First-principles data

## monoclinic cupric fluoride [P2₁/c, #14], (11-1) facet, F-terminated, with F and 2 Cu beneath, from the bulk band edges
HSE06 results
E_vac − E_CBM: 4.38 eV

## C₁₂H₁₂BIN₈Pb [P-1, #2], (011) facet, terminated by I (out of CNH₃I), with H, Pb, C (out of C₂H), N, half a layer of H, CH (out of C₂H), NH, C, C₂N, CNH₃ (out of CNH₃I) and CH beneath, from the bulk band edges
HSE06 results
E_vac − E_CBM: 1.19 eV

## strontium zirconium nitride SrZrN₂ [R-3m, #166], (10-11) facet, terminated by half a layer of Sr, with N beneath, from the bulk band edges
r2SCAN results
E_vac − E_CBM: 1.62 eV

## CuCd2(PO4)2 [P-1], (100) surface, ending in half a plane of Cu over O, from the bulk band edges
HSE06 results
E_vac − E_CBM: 3.69 eV